amorphous SiO2 (4.1 OH per nm²) with Mo(NtBu)2(NMe2)2 chemisorbed at a surface O-H site as O-Mo(NtBu)2(NMe2)* after loss of one dimethylamine molecule, H2 adsorbed, surface cell area 1.45 nm²; transition-state theory on rev-vdW-DF2//r2SCAN+rVV10 (remark: not checked against measurements; one patch of a glass that a learned potential made; the slab has a lower form); log10(k_des/s⁻¹) for molecular desorption at 150 °C 12.8; log10(k_des/s⁻¹) for molecular desorption at 250 °C 12.7; log10(k_des/s⁻¹) for molecular desorption at 350 °C 12.7; log10(k_des/s⁻¹) for molecular desorption at 450 °C 12.6